| compound | system | theory | d(Hf–N) of the reacting pair at the TS [angstrom] | d(N–Ru) of the reacting pair at the TS [angstrom] |
|---|---|---|---|---|
| clean Ru(0001) | reaction HfCp(NMe2)3 → Hf(C5H5)(NMe2)2* + NMe2* (HfCp(NMe2)3 = (cyclopentadienyl)tris(dimethylamido)hafnium) at a full inhibitor layer of 1,3-dimethylimidazol-2-ylidene (bound by IMe → C5H7N2* + ½ H2; 3.8 per nm²), less one molecule per cell,, 1.57 nm² supercell | r2SCAN+rVV10 | 3.10 | 2.27 |